Simulation summary

Within r²SCAN + T-matrix and Boltzmann transport, F replacing C in 4H-SiC (4H polytype, hexagonal C site, charge state +1, F relaxed off-center, free-carrier scattering neglected, defect concentration 1×10²⁰ cm⁻³) (remark: this method missed its lab check on dopants that give free carriers; the defect's scattering is probably a little low) is found to have a mean phonon-defect scattering rate (2 THz) of 0.94 ns⁻¹, a mean phonon-defect scattering rate (3 THz) of 7.6 ns⁻¹, a mean phonon-defect scattering rate (4 THz) of 180 ns⁻¹, a mean phonon-defect scattering rate (6 THz) of 190 ns⁻¹, a mean phonon-defect scattering rate (8 THz) of 110 ns⁻¹ and a mean phonon-defect scattering rate (12 THz) of 100 ns⁻¹.